Simulation summary

Rh₅Ge [C2/m, monoclinic] / DFT-PBEsol / average distance from the Rh site to its first coordination shell: 2.750 Å